Computed values

Q: What does HSE06 + Boltzmann transport with a constant mean free path give for B2 LuMg [Pm-3m] (r2SCAN structure) (remark: not checked against measurements)?
A: The three-axis average of the transverse orbital MR at a field-mean free path product of 100 T nm is 1.1 %, the three-axis average of the transverse orbital MR at a field-mean free path product of 1000 T nm is 26 %, the ordinary (orbital) longitudinal magnetoresistance averaged over three axes at a field–mean-free-path product of 100 T nm is 0.56 % and the ordinary (orbital) longitudinal magnetoresistance averaged over three axes at a field–mean-free-path product of 1000 T nm is 5.8 %.